Simulation summary

At the rev-vdW-DF2 level, Mo(acac)3 adsorbed on Mo(110) precovered with 3.4 C2H5 per nm² (1.75 nm² cell, acac: acetylacetonate) (remark: this method missed its lab check on clean surfaces) shows a chemisorption or physisorption energy (negative if bound) of -3.86 eV and a change in adsorption energy relative to the clean surface (positive = weaker binding) of 2.97 eV.

According to binary-encounter-Bethe (BEB) theory on Hartree-Fock orbitals with an ωB97M-V threshold, gaseous MoO2HCl (name: chlorohydridodioxomolybdenum) (remark: not checked against measurements) has a total ionisation cross section σ_ion for 15 eV electrons of 0.428 Å² and a total ionisation cross section σ_ion for 20 eV electrons of 2.33 Å².